DFT results

With DFT-HSE06, we obtain for orthorhombic Co2MoNb2Ta in No. 42 a calculated bandgap energy of 0.0 eV. Calculations on orthorhombic ordered Sn0.6Ge0.4 in No. 44 with BEEF-vdW yield a calculated bandgap energy of 0.0 eV. With DD-RSH-CAM, we obtain for tetragonal GaIn2F5 in No. 107 (uniaxially strained by +2% along [110], zero transverse strain) a calculated bandgap energy of 4.7 eV. With HISS, we obtain for orthorhombic IrY2Si in No. 38 a calculated bandgap energy of 0.0 eV. Calculations on hexagonal RbBrF2 in No. 194 (sheared by +2.25% between the [0001] and [1-100] axes) with DFT-HSE06 yield a calculated bandgap energy of 4.6 eV. Calculations on cubic cadmium difluoride with DFT-HSE06 yield a calculated bandgap energy of 5.1 eV. In experiments on it, the band gap is 8.0 eV (approximate). Calculations on La2NiSn in R3m with LDA (VWN) yield a calculated bandgap energy of 0.0 eV. With DFT-HSE06, we obtain for kesterite CZGeS in No. 82 a calculated bandgap energy of 2.0 eV. Experiment gives Cu2ZnGeS4 (I-4) an optical gap of 1.85 eV (kesterite, powder, 298 K, direct-transition Tauc plot, synthesized with 5% sulfur excess, diffuse reflectance). Calculations on rhombohedral ordered Mg0.5Zn0.5O in No. 160 with DFT-PBEsol yield a calculated bandgap energy of 1.6 eV. When Mg0.5Zn0.5O (alloy) is measured, the band gap is 4.5 eV (film). Calculations on TiRuWN3 in P-6 with DFT-HSE06 yield a calculated bandgap energy of 0.0 eV. Calculations on rhombohedral PbAgP in No. 160 with mBJ yield a calculated bandgap energy of 0.9 eV. With DD-PBE0, we obtain for MgAcGeBr in R-3m (at 0.5 GPa) a calculated bandgap energy of 1.4 eV.